Simulation summary

formula, symmetry, theory, bulk modulus [GPa]
Sn₄AgRu, "I4/mcm, #140", r²SCAN+rVV10, 97